Computed values

Q: What does HSE06 give for a Zn_Ga center in monoclinic gallium oxide (charge 0, spin 1/2, on the Ga site with 4 O at a mean 1.84 Å, about Cs symmetry, nucleus: Ga with 6 O at 1.94 to 2.09 Å, 3.71 Å from the atom with the most spin)?
A: The ⁶⁹Ga quadrupolar coupling constant CQ is 13.6 MHz, the ηQ is 0.77 and the spin-up minus spin-down electron count in the atom's Voronoi cell is 0.000 electrons.

Q: What does DD-PBE0 on HSE06 geometries give for a Fe_Ga center in IGZO (InGaZnO4) (space group P2/m) (Ga and Zn ordered in rows, charge +1, spin 2, about Cs symmetry, nucleus: Ga with 5 O at 1.87 to 2.15 Å, 3.32 Å from the atom with the most spin, mean of 2 alike) (remark: the sign means little, as η is near 1)?
A: The ⁶⁹Ga quadrupolar coupling constant CQ is -8.35 MHz.